compound & system & method & remark & imaginary frequency of O with host atoms frozen, lowest of three modes [cm^-1] & partial-Hessian vibrational frequency (only the O atom displaced, middle of three modes) [cm^-1] & highest of the three O vibrational frequencies with host atoms fixed [cm^-1] \\
\hline
an extra O atom in amorphous W64B20N16 & in one cell, at the highest saddle of the easiest endless path, with nearby atoms W 1.93, W 1.98, W 2.10 Å away & DFT (r2SCAN) & a learned potential made the glass & 233 & 566 & 669 \\